| formula | case | method | remark | segregation energy relative to a substitutional site in bulk TaN (negative = favorable segregation) [eV] |
|---|---|---|---|---|
| Cl-for-N substitution at the (11-21) twin interface in WC-type TaN | substitutional at the most open N site, one solute per 0.66 nm² | r2SCAN | not checked against measurements | -1.21 |